DFT results

Q: What does HSE06 give for PtGeS (P213)?
A: The computed band gap E_g is 1.5 eV.

Q: What does Boltzmann equation in r2SCAN give for CaCo2PdO6 (C2/m) (temperature: 300)?
A: The directionally averaged lattice thermal conductivity κ_L at room temperature from the r2SCAN phonon BTE is 22.62 W/m·K and the off-diagonal share of the lattice thermal conductivity at room temperature from r2SCAN Boltzmann transport is 1 %.

Q: What does r2SCAN+rVV10 give for antimony sesquioxide (Sb2O3) (P42/nmc)?
A: The formation energy is -1.4 eV atom⁻¹.
In experiments on Sb2O3 (phase not stated), the formation enthalpy is -708.8 kJ/mol (298 K).

Task: estimate the r²SCAN result for KCd6As4 (R-3m).
Answer: D_calc 5.86 g/cm³, decomposition energy ΔE_d (compound minus competing phases) 58 meV per atom, cohesive energy of the solid 1.95 eV atom⁻¹ and density of states at the Fermi level 0.29 per eV per atom

Task: estimate the r2SCAN+rVV10 result for CsPd2Br9 (P-6m2) (no spin).
Answer: formation energy -0.5 eV atom⁻¹

Task: estimate the r2SCAN+rVV10 result for Be(N3)Cl (Pmma).
Answer: min. optical phonon freq. -18 cm-1 and top of the phonon spectrum at Γ with the LO–TO correction applied 2476 cm-1

Task: estimate the r2SCAN+rVV10 result for Li2SiN2 (I-42d).
Answer: volume per atom 9 Å^3/atom

Task: estimate the r2SCAN+rVV10 result for γ-disodium tetrafluoroberyllate.
Answer: min. optical phonon freq. 59 cm-1, top of the phonon spectrum at Γ with the LO–TO correction applied 947 cm-1, summed width of the hyperbolic frequency windows 309 cm-1 and wavenumber of the lowest infrared-active vibration 172 cm-1